Simulation summary

## Bi4RuCl2 (space group #87)
HSE06 results
calculated minimum direct band gap: 1.14 eV
calculated electronic band gap E$_g$ with SOC included: 0.97 eV
calculated minimum direct band gap with spin-orbit coupling: 1.03 eV

## TlCoZrSe3 (space group P21/m)
r2SCAN+rVV10 results
number of electrons in occupied 6s states per Tl atom: 1.9
thallium 6s band centre (filled states only, valence band top at zero): -5.18 eV
number of electrons in occupied 6p states per Tl atom: 0.9
number of electrons in occupied 3d states per Co atom: 7.7
cobalt 3d band centre (filled states only, valence band top at zero): -2.26 eV
number of electrons in occupied 4d states per Zr atom: 2.8